DFT results

Task: estimate the r²SCAN+U result for Ca2CoTeO6 in P21/c (remark: without scattering by spins).
Answer: lattice thermal conductivity along a at 300 K by the Boltzmann equation in r2SCAN+U 4.95 W/(m K), lattice thermal conductivity along b at 300 K by the Boltzmann equation in r2SCAN+U 4.81 W/(m K), lattice thermal conductivity along c at 300 K by the Boltzmann equation in r2SCAN+U 5.13 W/(m K), lattice thermal conductivity in its best direction at 300 K by the Boltzmann equation in r2SCAN+U 5.64 W/(m K) and mean lattice thermal conductivity with one isotope of each element at 300 K by the Boltzmann equation in r2SCAN+U 5.13 W/(m K)